DFT results

* BaCaGeSe4 in P21/m: r²SCAN+rVV10 avg. Bader vol. (Ba) 27.6 Å^3, avg. Bader vol. (Ca) 14.6 Å^3, avg. Bader vol. (Ge) 14.4 Å^3, avg. Bader vol. (Se) 35.5 Å^3
* Cs2RbSn2Br7 in I4/mmm: HSE computed smallest direct band-gap energy E_g,dir 1.34 eV, computed SOC-corrected band gap 1.11 eV, computed min. direct gap (incl. SOC) 1.11 eV
* Ni2Rh in Cmcm: r²SCAN C44 142 GPa, C55 151 GPa, C66 139 GPa
* TiNiIr in P63/mmc: r²SCAN mean Bader effective charge Q_B of Ti 1.55 e, mean Bader effective charge Q_B of Ni -0.41 e, mean Bader effective charge Q_B of Ir -1.14 e
* Ce2Zn5Pb in Cmcm: r²SCAN avg. Bader vol. (Ce) 22.7 Å^3, avg. Bader vol. (Zn) 18.3 Å^3, avg. Bader vol. (Pb) 33.6 Å^3
* Ba8AsP3Br4 in R-3m: HSE computed SOC-corrected band gap 1.77 eV
* KAmBr3 in Cmcm: r²SCAN+rVV10 formation enthalpy -2.03 eV/atom
* UOI in C2/m: HSE computed band gap 2.03 eV